Relaxed structures from a DFT study of Zr at the Σ5 (001) twist grain boundary in bcc Mo

They can include metastable forms and reference structures, such as a clean host or a free molecule. Learned potentials proposed many of the starting structures, and made any amorphous part.

A periodic cell (Mo163Zr), relaxed in r2SCAN with the first 32 atoms held:
164
Lattice="9.9636 0 0 0 9.9636 0 -1.9842 1.9842 26.1971" pbc="T T T"
Mo 8.542 0.077 0
Mo 5.398 1.915 0
Mo 3.56 5.059 0
Mo 0.416 6.897 0
Mo 2.547 2.244 0.391
Mo 6.412 4.729 0.389
Mo 7.529 7.226 0.391
Mo 1.431 9.711 0.389
Mo 3.637 0.346 1.726
Mo 0.344 1.646 1.73
Mo 8.619 5.328 1.726
Mo 5.326 6.629 1.73
Mo 7.367 2.426 1.924
Mo 4.48 3.487 1.946
Mo 1.596 4.55 1.923
Mo 2.384 7.408 1.924
Mo 9.462 8.469 1.946
Mo 6.578 9.532 1.923
Mo 4.986 2.981 24.251
Mo 1.066 5.079 24.274
Mo 3.925 5.868 24.273
Mo 0.004 7.963 24.251
Mo 6.049 10.062 24.274
Mo -1.057 10.85 24.273
Mo 1.845 2.138 24.471
Mo -1.837 3.827 24.467
Mo 6.827 7.12 24.471
Mo 3.145 8.81 24.467
Mo 6.228 4.914 25.808
Mo -1.239 6.03 25.807
Mo 1.246 9.896 25.808
Mo 3.743 11.012 25.807
Mo 8.486 0.497 3.413
Mo 5.455 1.5 3.409
Mo 2.482 2.455 3.396
Mo 9.462 3.488 3.406
Mo 6.477 4.524 3.393
Mo 3.504 5.479 3.417
Mo 0.472 6.48 3.41
Mo 7.463 7.436 3.398
Mo 4.48 8.469 3.405
Mo 1.496 9.505 3.392
Mo 3.484 0.493 4.935
Mo 0.49 1.51 4.934
Mo 8.465 5.474 4.941
Mo 5.472 6.49 4.939
Mo 7.464 2.496 4.978
Mo 4.481 3.491 4.995
Mo 1.494 4.488 4.987
Mo 2.483 7.475 4.98
Mo 9.461 8.47 4.992
Mo 6.476 9.468 4.986
Mo 8.465 0.498 6.543
Mo 5.471 1.5 6.543
Mo 2.485 2.497 6.538
Mo 9.46 3.492 6.537
Mo 6.466 4.493 6.533
Mo 0.489 6.481 6.545
Mo 7.466 7.476 6.542
Mo 4.479 8.472 6.536
Mo 1.485 9.473 6.529
Mo 3.483 5.483 6.554
Mo 0.493 1.5 8.07
Mo 7.47 2.499 8.097
Mo 4.479 3.484 8.143
Mo 1.487 4.502 8.145
Mo 8.456 5.491 8.096
Mo 5.467 6.482 8.094
Mo 2.484 7.481 8.101
Mo -0.502 8.468 8.133
Mo 6.469 9.479 8.139
Mo 3.474 10.467 8.079
Mo 5.475 1.5 9.672
Mo 2.497 2.546 9.68
Mo -0.488 3.488 9.669
Mo 6.449 4.496 9.669
Mo 3.469 5.453 9.705
Mo 0.484 6.484 9.681
Mo 7.471 7.517 9.692
Mo 4.496 8.466 9.668
Mo 1.469 9.476 9.663
Mo 8.452 10.433 9.674
Mo 0.48 1.546 11.089
Mo 3.449 10.445 11.104
Mo 7.555 2.578 11.163
Mo 8.351 5.4 11.175
Mo 5.476 6.487 11.154
Mo 2.581 7.525 11.165
Mo -0.415 8.335 11.313
Mo 4.654 3.346 11.362
Mo 1.321 4.647 11.369
Mo 6.322 9.61 11.358
Mo 2.436 2.742 12.704
Mo 3.55 5.218 12.709
Mo 7.397 7.711 12.718
Mo 8.465 10.226 12.687
Mo 4.494 8.087 13.039
Mo 6.384 4.914 13.116
Zr 1.404 9.87 13.099
Mo -0.365 2.99 13.164
Mo 6.727 2.053 13.48
Mo -0.76 5.903 13.473
Mo 1.765 6.964 13.502
Mo 4.236 10.902 13.485
Mo 4.858 3.141 14.839
Mo 1.136 4.831 14.841
Mo 6.138 9.798 14.828
Mo -0.125 8.045 14.883
Mo 7.985 3.979 15.038
Mo 4.071 6.054 15.033
Mo 6.904 6.856 15.022
Mo -0.94 11.045 15.029
Mo 1.983 1.951 15.091
Mo 3.045 8.946 15.106
Mo 6.955 1.973 16.493
Mo 0.001 2.998 16.526
Mo 2.999 3.976 16.517
Mo 5.993 4.951 16.525
Mo -0.949 5.973 16.505
Mo 1.969 6.955 16.521
Mo 4.986 7.979 16.525
Mo 7.981 8.951 16.51
Mo 1.012 9.935 16.531
Mo 4.044 10.962 16.519
Mo 2.001 1.977 18.118
Mo 4.983 2.981 18.053
Mo 7.98 3.97 18.103
Mo 1.014 4.971 18.059
Mo 3.999 5.973 18.1
Mo 6.989 6.959 18.101
Mo 0.003 7.964 18.062
Mo 2.998 8.96 18.127
Mo 6 9.953 18.053
Mo -0.984 10.95 18.094
Mo 6.983 1.985 19.642
Mo 0.007 2.981 19.66
Mo 2.999 3.974 19.651
Mo 5.992 4.968 19.664
Mo -0.989 5.969 19.654
Mo 1.997 6.967 19.652
Mo 4.991 7.962 19.659
Mo 7.98 8.954 19.65
Mo 1.008 9.951 19.668
Mo 3.996 10.951 19.659
Mo 4.991 2.982 21.201
Mo 1.003 4.978 21.21
Mo 3.994 5.965 21.219
Mo 0.007 7.962 21.204
Mo 5.987 9.96 21.209
Mo -0.99 10.949 21.216
Mo 1.992 1.986 21.261
Mo 7.989 3.974 21.258
Mo 6.973 6.967 21.256
Mo 3.01 8.955 21.264
Mo 6.978 2.005 22.781
Mo 0.005 2.981 22.793
Mo 2.998 3.956 22.787
Mo 6.023 4.978 22.803
Mo -1.029 5.964 22.799
Mo 1.996 6.987 22.784
Mo 4.988 7.964 22.792
Mo 7.98 8.937 22.788
Mo 1.041 9.961 22.805
Mo 3.955 10.947 22.801

A periodic cell (Mo163Zr), relaxed in r2SCAN with the first 32 atoms held:
164
Lattice="9.9636 0 0 0 9.9636 0 -1.9842 1.9842 26.1971" pbc="T T T"
Mo 8.542 0.077 0
Mo 5.398 1.915 0
Mo 3.56 5.059 0
Mo 0.416 6.897 0
Mo 2.547 2.244 0.391
Mo 6.412 4.729 0.389
Mo 7.529 7.226 0.391
Mo 1.431 9.711 0.389
Mo 3.637 0.346 1.726
Mo 0.344 1.646 1.73
Mo 8.619 5.328 1.726
Mo 5.326 6.629 1.73
Mo 7.367 2.426 1.924
Mo 4.48 3.487 1.946
Mo 1.596 4.55 1.923
Mo 2.384 7.408 1.924
Mo 9.462 8.469 1.946
Mo 6.578 9.532 1.923
Mo 4.986 2.981 24.251
Mo 1.066 5.079 24.274
Mo 3.925 5.868 24.273
Mo 0.004 7.963 24.251
Mo 6.049 10.062 24.274
Mo -1.057 10.85 24.273
Mo 1.845 2.138 24.471
Mo -1.837 3.827 24.467
Mo 6.827 7.12 24.471
Mo 3.145 8.81 24.467
Mo 6.228 4.914 25.808
Mo -1.239 6.03 25.807
Mo 1.246 9.896 25.808
Mo 3.743 11.012 25.807
Mo 8.489 0.494 3.416
Mo 5.458 1.496 3.409
Mo 2.486 2.451 3.398
Mo 9.465 3.484 3.406
Mo 6.481 4.519 3.393
Mo 3.507 5.474 3.414
Mo 0.476 6.477 3.41
Mo 7.468 7.432 3.395
Mo 4.483 8.467 3.404
Mo 1.499 9.503 3.392
Mo 3.49 0.484 4.94
Mo 0.497 1.502 4.939
Mo 8.473 5.465 4.938
Mo 5.479 6.482 4.934
Mo 7.472 2.486 4.981
Mo 4.487 3.481 4.995
Mo 1.501 4.478 4.987
Mo 2.489 7.467 4.976
Mo 9.47 8.464 4.994
Mo 6.484 9.462 4.984
Mo 5.482 1.49 6.545
Mo 2.496 2.483 6.546
Mo -0.49 3.48 6.537
Mo 6.479 4.481 6.532
Mo 3.493 5.469 6.547
Mo 0.499 6.471 6.544
Mo 7.477 7.468 6.536
Mo 4.49 8.463 6.534
Mo 1.496 9.465 6.532
Mo 8.476 10.454 6.55
Mo 0.506 1.489 8.093
Mo 7.482 2.479 8.103
Mo 4.492 3.466 8.146
Mo 1.5 4.484 8.141
Mo 8.468 5.471 8.09
Mo 5.48 6.471 8.071
Mo 2.501 7.467 8.086
Mo -0.491 8.453 8.141
Mo 6.48 9.463 8.131
Mo 3.491 10.452 8.095
Mo 5.495 1.487 9.682
Mo 2.51 2.514 9.702
Mo -0.469 3.473 9.674
Mo 6.466 4.481 9.664
Mo 3.482 5.422 9.684
Mo 0.503 6.47 9.672
Mo 7.488 7.498 9.671
Mo 4.51 8.457 9.67
Mo 1.483 9.467 9.663
Mo 8.47 10.415 9.696
Mo 5.5 6.422 11.091
Mo 2.528 7.487 11.102
Mo 0.503 1.481 11.153
Mo 7.591 2.567 11.173
Mo 8.387 5.389 11.166
Mo 3.397 10.406 11.169
Mo 6.394 9.596 11.318
Mo 4.659 3.321 11.366
Mo 1.327 4.621 11.363
Mo -0.344 8.323 11.353
Mo 2.43 2.749 12.708
Mo 3.545 5.224 12.708
Mo 7.482 7.704 12.685
Mo 8.547 10.22 12.721
Mo 1.488 9.846 13.042
Mo -0.402 3.055 13.112
Zr 4.577 8.059 13.099
Mo 6.348 4.977 13.169
Mo 6.743 2.067 13.47
Mo -0.739 5.915 13.485
Mo 1.749 7.028 13.483
Mo 4.221 10.967 13.505
Mo 4.849 3.134 14.846
Mo 1.13 4.821 14.834
Mo -0.154 8.133 14.83
Mo 6.112 9.883 14.877
Mo 1.914 1.91 15.033
Mo 7.965 3.988 15.039
Mo 6.926 6.883 15.028
Mo -0.919 11.072 15.021
Mo 4.003 6.014 15.091
Mo 2.94 8.985 15.106
Mo 6.934 1.991 16.5
Mo -0.008 3.014 16.52
Mo 2.987 3.987 16.518
Mo 5.984 4.967 16.531
Mo -0.969 5.992 16.497
Mo 1.941 6.966 16.514
Mo 4.974 7.994 16.526
Mo 7.968 8.977 16.51
Mo 0.999 9.95 16.53
Mo 4.016 10.972 16.525
Mo -0.016 7.975 18.049
Mo 1.988 1.989 18.107
Mo 4.971 2.994 18.055
Mo 7.97 3.99 18.103
Mo 1.002 4.984 18.056
Mo 3.985 5.984 18.11
Mo 6.971 6.975 18.103
Mo 2.987 8.965 18.127
Mo 5.981 9.964 18.065
Mo -1.003 10.966 18.094
Mo 6.972 1.995 19.646
Mo 1.987 6.977 19.65
Mo -0.002 2.993 19.659
Mo 2.989 3.983 19.651
Mo 5.982 4.979 19.665
Mo -1 5.979 19.651
Mo 4.981 7.973 19.663
Mo 7.971 8.965 19.65
Mo 0.998 9.963 19.664
Mo 3.986 10.961 19.661
Mo 4.983 2.988 21.203
Mo 0.996 4.984 21.209
Mo 3.984 5.972 21.221
Mo 0 7.97 21.201
Mo 5.979 9.967 21.211
Mo -0.997 10.954 21.215
Mo 1.983 1.993 21.258
Mo 7.983 3.98 21.258
Mo 6.966 6.973 21.256
Mo 3 8.963 21.264
Mo 6.975 2.009 22.782
Mo 0.003 2.984 22.792
Mo 2.995 3.959 22.787
Mo 6.02 4.982 22.804
Mo -1.031 5.968 22.799
Mo 1.992 6.99 22.784
Mo 4.985 7.967 22.794
Mo 7.977 8.941 22.787
Mo 1.037 9.964 22.803
Mo 3.95 10.951 22.802

A periodic cell (Mo163Zr), relaxed in r2SCAN with the first 32 atoms held:
164
Lattice="9.9636 0 0 0 9.9636 0 -1.9842 1.9842 26.1971" pbc="T T T"
Mo 8.542 0.077 0
Mo 5.398 1.915 0
Mo 3.56 5.059 0
Mo 0.416 6.897 0
Mo 2.547 2.244 0.391
Mo 6.412 4.729 0.389
Mo 7.529 7.226 0.391
Mo 1.431 9.711 0.389
Mo 3.637 0.346 1.726
Mo 0.344 1.646 1.73
Mo 8.619 5.328 1.726
Mo 5.326 6.629 1.73
Mo 7.367 2.426 1.924
Mo 4.48 3.487 1.946
Mo 1.596 4.55 1.923
Mo 2.384 7.408 1.924
Mo 9.462 8.469 1.946
Mo 6.578 9.532 1.923
Mo 4.986 2.981 24.251
Mo 1.066 5.079 24.274
Mo 3.925 5.868 24.273
Mo 0.004 7.963 24.251
Mo 6.049 10.062 24.274
Mo -1.057 10.85 24.273
Mo 1.845 2.138 24.471
Mo -1.837 3.827 24.467
Mo 6.827 7.12 24.471
Mo 3.145 8.81 24.467
Mo 6.228 4.914 25.808
Mo -1.239 6.03 25.807
Mo 1.246 9.896 25.808
Mo 3.743 11.012 25.807
Mo 8.49 0.492 3.413
Mo 5.458 1.495 3.403
Mo 2.483 2.449 3.391
Mo 9.466 3.485 3.404
Mo 6.484 4.52 3.389
Mo 3.507 5.476 3.411
Mo 0.477 6.477 3.408
Mo 7.47 7.431 3.393
Mo 4.483 8.466 3.403
Mo 1.498 9.501 3.391
Mo 3.489 0.483 4.938
Mo 0.497 1.5 4.943
Mo 8.471 5.469 4.946
Mo 5.478 6.484 4.938
Mo 7.472 2.487 4.978
Mo 4.487 3.483 4.99
Mo 1.5 4.478 4.988
Mo 2.487 7.466 4.982
Mo 9.469 8.464 4.997
Mo 6.485 9.461 4.99
Mo 5.479 1.489 6.517
Mo 2.494 2.487 6.527
Mo -0.49 3.48 6.538
Mo 6.478 4.48 6.519
Mo 3.498 5.471 6.54
Mo 0.502 6.471 6.546
Mo 7.476 7.463 6.543
Mo 4.489 8.463 6.535
Mo 1.493 9.464 6.532
Mo 8.473 10.449 6.55
Mo 0.508 1.488 8.095
Mo 7.496 2.486 8.094
Mo 4.487 3.475 8.142
Mo 1.493 4.484 8.141
Mo 8.462 5.474 8.106
Mo 5.484 6.479 8.083
Mo 2.5 7.455 8.106
Mo 3.478 10.448 8.089
Mo -0.494 8.449 8.154
Mo 6.478 9.471 8.151
Mo 5.513 1.451 9.588
Mo 6.494 4.493 9.626
Mo 2.483 2.496 9.663
Mo -0.456 3.478 9.675
Mo 3.483 5.448 9.679
Mo 0.498 6.462 9.684
Mo 7.484 7.513 9.706
Mo 4.507 8.459 9.67
Mo 1.478 9.444 9.666
Mo 8.481 10.408 9.708
Mo 0.504 1.473 11.145
Mo 5.466 6.478 11.137
Mo 7.641 2.552 11.181
Mo 8.346 5.388 11.184
Mo 2.595 7.545 11.163
Mo 3.364 10.375 11.19
Mo 1.357 4.624 11.348
Mo -0.323 8.285 11.374
Mo 6.253 9.701 11.407
Zr 4.735 3.239 11.457
Mo 7.378 7.764 12.676
Mo 8.542 10.186 12.695
Mo 2.369 2.731 12.751
Mo 3.486 5.268 12.757
Mo -0.358 3.049 13.138
Mo 4.583 8.015 13.129
Mo 1.405 9.876 13.107
Mo 6.272 5.059 13.269
Mo 6.806 2.037 13.512
Mo -0.781 5.933 13.463
Mo 1.739 7.046 13.477
Mo 4.195 10.874 13.522
Mo -0.157 8.109 14.846
Mo 6.122 9.831 14.844
Mo 4.876 3.105 14.856
Mo 1.111 4.867 14.851
Mo 1.921 1.896 15.049
Mo 7.964 3.999 15.032
Mo 6.915 6.895 15.03
Mo -0.931 11.054 15.027
Mo 4.03 6.084 15.051
Mo 2.987 8.968 15.056
Mo 6.942 1.997 16.52
Mo -0.013 3.017 16.518
Mo 2.988 3.989 16.5
Mo 5.98 4.966 16.538
Mo -0.966 5.984 16.508
Mo 1.95 6.976 16.506
Mo 4.976 7.997 16.526
Mo 7.969 8.976 16.518
Mo 0.996 9.944 16.522
Mo 4.02 10.967 16.526
Mo 1.991 1.992 18.103
Mo 4.968 2.994 18.058
Mo 7.969 3.986 18.105
Mo 1.003 4.982 18.06
Mo 3.985 5.982 18.097
Mo 6.973 6.971 18.104
Mo -0.012 7.975 18.056
Mo 2.986 8.968 18.113
Mo 5.986 9.966 18.06
Mo -0.997 10.964 18.095
Mo 2.989 3.982 19.647
Mo 1.989 6.975 19.648
Mo 6.973 1.995 19.651
Mo 0 2.992 19.658
Mo 5.982 4.978 19.667
Mo -0.997 5.978 19.656
Mo 4.982 7.972 19.661
Mo 7.971 8.964 19.655
Mo 1.001 9.961 19.663
Mo 3.987 10.96 19.66
Mo 4.983 2.988 21.203
Mo 0.998 4.984 21.209
Mo 3.985 5.972 21.216
Mo 0.001 7.969 21.201
Mo 5.979 9.966 21.21
Mo -0.996 10.954 21.215
Mo 1.984 1.991 21.255
Mo 7.984 3.98 21.258
Mo 6.967 6.973 21.256
Mo 3.001 8.962 21.259
Mo 6.976 2.009 22.784
Mo 0.004 2.985 22.793
Mo 2.995 3.959 22.787
Mo 6.02 4.982 22.805
Mo -1.031 5.968 22.8
Mo 1.993 6.99 22.784
Mo 4.985 7.966 22.794
Mo 7.977 8.941 22.789
Mo 1.038 9.964 22.804
Mo 3.951 10.949 22.802

A periodic cell (Mo163Zr), relaxed in r2SCAN with the first 32 atoms held:
164
Lattice="9.9636 0 0 0 9.9636 0 -1.9842 1.9842 26.1971" pbc="T T T"
Mo 8.542 0.077 0
Mo 5.398 1.915 0
Mo 3.56 5.059 0
Mo 0.416 6.897 0
Mo 2.547 2.244 0.391
Mo 6.412 4.729 0.389
Mo 7.529 7.226 0.391
Mo 1.431 9.711 0.389
Mo 3.637 0.346 1.726
Mo 0.344 1.646 1.73
Mo 8.619 5.328 1.726
Mo 5.326 6.629 1.73
Mo 7.367 2.426 1.924
Mo 4.48 3.487 1.946
Mo 1.596 4.55 1.923
Mo 2.384 7.408 1.924
Mo 9.462 8.469 1.946
Mo 6.578 9.532 1.923
Mo 4.986 2.981 24.251
Mo 1.066 5.079 24.274
Mo 3.925 5.868 24.273
Mo 0.004 7.963 24.251
Mo 6.049 10.062 24.274
Mo -1.057 10.85 24.273
Mo 1.845 2.138 24.471
Mo -1.837 3.827 24.467
Mo 6.827 7.12 24.471
Mo 3.145 8.81 24.467
Mo 6.228 4.914 25.808
Mo -1.239 6.03 25.807
Mo 1.246 9.896 25.808
Mo 3.743 11.012 25.807
Mo 8.487 0.498 3.41
Mo 5.453 1.499 3.403
Mo 2.481 2.457 3.395
Mo 9.463 3.489 3.403
Mo 6.478 4.524 3.391
Mo 3.504 5.48 3.413
Mo 0.473 6.48 3.408
Mo 7.465 7.435 3.392
Mo 4.479 8.469 3.401
Mo 1.495 9.506 3.391
Mo 3.483 0.49 4.938
Mo 0.49 1.509 4.943
Mo 8.468 5.475 4.942
Mo 5.475 6.488 4.939
Mo 7.466 2.495 4.978
Mo 4.479 3.488 4.998
Mo 1.496 4.486 4.99
Mo 2.485 7.473 4.984
Mo 9.464 8.472 4.995
Mo 6.477 9.467 4.983
Mo 8.467 0.497 6.535
Mo 5.472 1.498 6.517
Mo 2.487 2.498 6.542
Mo 9.465 3.49 6.536
Mo 6.469 4.491 6.531
Mo 0.488 6.481 6.546
Mo 7.464 7.476 6.532
Mo 4.481 8.474 6.524
Mo 1.485 9.474 6.533
Mo 3.485 5.484 6.551
Mo 0.484 1.501 8.095
Mo 7.48 2.503 8.096
Mo 8.457 5.495 8.1
Mo 5.471 6.473 8.084
Mo 2.495 7.477 8.113
Mo -0.497 8.464 8.141
Mo 6.473 9.474 8.141
Mo 3.462 10.464 8.087
Mo 4.483 3.477 8.153
Mo 1.49 4.5 8.152
Mo 5.447 1.536 9.59
Mo 4.467 8.457 9.632
Mo 2.48 2.541 9.704
Mo -0.48 3.506 9.671
Mo 6.454 4.492 9.665
Mo 3.476 5.436 9.71
Mo 0.498 6.49 9.683
Mo 7.477 7.501 9.675
Mo 1.454 9.472 9.669
Mo 8.479 10.453 9.665
Mo 0.494 1.513 11.145
Mo 5.496 6.473 11.138
Mo 7.597 2.573 11.189
Mo 8.364 5.403 11.166
Mo 2.611 7.558 11.179
Mo 3.32 10.394 11.185
Mo -0.362 8.326 11.344
Mo 4.707 3.25 11.402
Mo 1.32 4.664 11.376
Zr 6.228 9.711 11.458
Mo 2.421 2.762 12.694
Mo 3.582 5.185 12.678
Mo 7.476 7.679 12.756
Mo 8.595 10.218 12.753
Mo -0.405 3.075 13.102
Mo 6.379 4.933 13.133
Mo 1.365 9.896 13.137
Mo 4.688 7.892 13.26
Mo 6.773 2.075 13.521
Mo -0.733 5.904 13.479
Mo 1.783 7.019 13.462
Mo 4.164 10.912 13.515
Mo 4.845 3.116 14.848
Mo 1.162 4.835 14.841
Mo -0.109 8.08 14.855
Mo 6.092 9.84 14.854
Mo 1.934 1.891 15.026
Mo 4.052 6.051 15.029
Mo 6.936 6.861 15.049
Mo 3.005 8.95 15.033
Mo -0.918 11.048 15.049
Mo 7.98 3.98 15.055
Mo 6.948 1.979 16.521
Mo 0.008 3.002 16.516
Mo 2.998 3.97 16.517
Mo 5.992 4.949 16.531
Mo -0.946 5.97 16.51
Mo 1.969 6.962 16.503
Mo 4.987 7.981 16.533
Mo 7.979 8.956 16.501
Mo 1.017 9.93 16.523
Mo 4.025 10.95 16.526
Mo 2.003 1.978 18.102
Mo 4.98 2.981 18.056
Mo 7.981 3.973 18.112
Mo 1.014 4.971 18.058
Mo 3.996 5.971 18.096
Mo 6.984 6.961 18.104
Mo 0 7.963 18.056
Mo 2.999 8.956 18.105
Mo 5.998 9.952 18.062
Mo -0.985 10.95 18.095
Mo 1.998 6.968 19.647
Mo 7.98 8.956 19.647
Mo 6.979 1.985 19.651
Mo 0.007 2.981 19.657
Mo 2.996 3.973 19.654
Mo 5.989 4.971 19.666
Mo -0.987 5.97 19.656
Mo 4.989 7.964 19.661
Mo 1.008 9.951 19.663
Mo 3.992 10.95 19.66
Mo 4.989 2.982 21.202
Mo 1.004 4.979 21.208
Mo 3.992 5.966 21.216
Mo 0.007 7.963 21.201
Mo 5.986 9.96 21.21
Mo -0.989 10.947 21.215
Mo 1.99 1.986 21.256
Mo 7.99 3.974 21.259
Mo 6.973 6.967 21.256
Mo 3.006 8.956 21.258
Mo 6.978 2.006 22.784
Mo 0.006 2.982 22.792
Mo 2.998 3.955 22.789
Mo 6.023 4.979 22.805
Mo -1.028 5.965 22.801
Mo 1.996 6.987 22.783
Mo 4.987 7.963 22.794
Mo 7.98 8.938 22.787
Mo 1.04 9.96 22.804
Mo 3.953 10.946 22.801

A periodic cell (Mo163Zr), relaxed in r2SCAN with the first 32 atoms held:
164
Lattice="9.9636 0 0 0 9.9636 0 -1.9842 1.9842 26.1971" pbc="T T T"
Mo 8.542 0.077 0
Mo 5.398 1.915 0
Mo 3.56 5.059 0
Mo 0.416 6.897 0
Mo 2.547 2.244 0.391
Mo 6.412 4.729 0.389
Mo 7.529 7.226 0.391
Mo 1.431 9.711 0.389
Mo 3.637 0.346 1.726
Mo 0.344 1.646 1.73
Mo 8.619 5.328 1.726
Mo 5.326 6.629 1.73
Mo 7.367 2.426 1.924
Mo 4.48 3.487 1.946
Mo 1.596 4.55 1.923
Mo 2.384 7.408 1.924
Mo 9.462 8.469 1.946
Mo 6.578 9.532 1.923
Mo 4.986 2.981 24.251
Mo 1.066 5.079 24.274
Mo 3.925 5.868 24.273
Mo 0.004 7.963 24.251
Mo 6.049 10.062 24.274
Mo -1.057 10.85 24.273
Mo 1.845 2.138 24.471
Mo -1.837 3.827 24.467
Mo 6.827 7.12 24.471
Mo 3.145 8.81 24.467
Mo 6.228 4.914 25.808
Mo -1.239 6.03 25.807
Mo 1.246 9.896 25.808
Mo 3.743 11.012 25.807
Mo 8.485 0.486 3.415
Mo 5.455 1.488 3.407
Mo 2.483 2.443 3.392
Mo 9.462 3.479 3.401
Mo 6.478 4.51 3.392
Mo 3.506 5.468 3.411
Mo 0.471 6.471 3.403
Mo 7.461 7.425 3.391
Mo 4.48 8.461 3.401
Mo 1.497 9.496 3.387
Mo 3.484 0.473 4.947
Mo 0.49 1.489 4.936
Mo 8.466 5.454 4.935
Mo 5.475 6.47 4.942
Mo 7.463 2.473 4.985
Mo 4.481 3.467 4.993
Mo 1.495 4.463 4.987
Mo 2.485 7.454 4.971
Mo 9.463 8.452 4.997
Mo 6.477 9.449 4.99
Mo 5.468 1.468 6.541
Mo 2.485 2.462 6.535
Mo 9.465 3.463 6.532
Mo 6.469 4.456 6.531
Mo 3.486 5.443 6.542
Mo 0.489 6.456 6.527
Mo 7.463 7.452 6.54
Mo 4.479 8.445 6.524
Mo 1.485 9.449 6.509
Mo 8.463 10.437 6.555
Mo 0.48 1.472 8.082
Mo 7.462 2.456 8.106
Mo 4.483 3.442 8.147
Mo 1.487 4.446 8.14
Mo 8.456 5.454 8.088
Mo 5.474 6.453 8.085
Mo 2.489 7.429 8.064
Mo -0.501 8.434 8.144
Mo 3.472 10.429 8.127
Mo 6.471 9.446 8.153
Mo 0.482 6.429 9.639
Mo 4.513 8.397 9.637
Mo 1.442 9.405 9.586
Mo 5.462 1.463 9.667
Mo 2.474 2.488 9.692
Mo -0.5 3.459 9.658
Mo 6.457 4.463 9.664
Mo 3.489 5.373 9.673
Mo 7.493 7.493 9.706
Mo 8.442 10.389 9.717
Mo 0.483 1.498 11.139
Mo 5.506 6.431 11.135
Mo 2.601 7.338 11.062
Mo 7.564 2.56 11.163
Mo 8.384 5.401 11.167
Mo 4.626 3.275 11.378
Mo 1.308 4.634 11.368
Mo -0.191 8.302 11.426
Mo 6.261 9.619 11.392
Zr 3.245 10.152 11.42
Mo 7.487 7.729 12.645
Mo 2.392 2.792 12.72
Mo 3.584 5.218 12.716
Mo 8.467 10.208 12.657
Mo -0.453 3.075 13.089
Mo 6.45 4.935 13.087
Mo 4.8 7.917 13.255
Mo 1.834 7.171 13.429
Mo 1.06 10.179 13.45
Mo 6.754 2.097 13.492
Mo -0.701 5.941 13.472
Mo 4.233 1.065 13.607
Mo 1.174 4.911 14.823
Mo -0.104 8.128 14.849
Mo 6.126 9.844 14.834
Mo 4.861 3.204 14.855
Mo 4.061 6.114 15.026
Mo 6.965 6.915 15.022
Mo 3.007 9.042 14.963
Mo 1.939 2.004 15.098
Mo 7.994 4.03 15.051
Mo -0.967 11.077 15.056
Mo 6.948 2.023 16.511
Mo -0.005 3.049 16.533
Mo 3 4.036 16.531
Mo 6.004 5.007 16.524
Mo -0.936 6.019 16.506
Mo 1.978 7.029 16.482
Mo 4.996 8.025 16.52
Mo 7.99 8.993 16.514
Mo 4.032 10.997 16.535
Mo 1.014 9.988 16.565
Mo 2.003 2.018 18.125
Mo 4.985 3.022 18.057
Mo 7.984 4.013 18.115
Mo 1.018 5.021 18.058
Mo 3.998 6.016 18.092
Mo 6.987 6.995 18.098
Mo 0.004 8.002 18.058
Mo 3.001 8.994 18.087
Mo 6 9.986 18.058
Mo -0.984 10.989 18.105
Mo 2.002 7 19.643
Mo 6.979 2.015 19.654
Mo 0.009 3.013 19.662
Mo 3.002 4.006 19.658
Mo 5.994 5.002 19.663
Mo -0.983 6 19.659
Mo 4.992 7.994 19.66
Mo 7.983 8.982 19.651
Mo 1.012 9.981 19.677
Mo 3.996 10.979 19.661
Mo 4.993 3.005 21.202
Mo 1.006 5.001 21.209
Mo 3.993 5.988 21.214
Mo 0.009 7.984 21.203
Mo 5.988 9.981 21.21
Mo -0.989 10.968 21.22
Mo 1.993 2.006 21.261
Mo 7.991 3.995 21.261
Mo 6.974 6.987 21.252
Mo 3.01 8.975 21.255
Mo 6.978 2.017 22.787
Mo 0.007 2.994 22.795
Mo 3 3.967 22.79
Mo 6.023 4.991 22.805
Mo -1.027 5.978 22.802
Mo 1.998 6.997 22.783
Mo 4.989 7.975 22.794
Mo 7.981 8.948 22.788
Mo 1.043 9.972 22.808
Mo 3.956 10.958 22.801
